Calculated properties

We ran GGA-PBEsol on Zr$_{3}$Mo$_{3}$Ge$_{2}$Si in #189 and found that its bulk modulus B$_{0}$ is 182 GPa.
We ran GGA-PBEsol on MnFe$_{4}$Co$_{2}$Pt intermetallic in #139 and found that its bulk modulus B$_{0}$ is 212 GPa.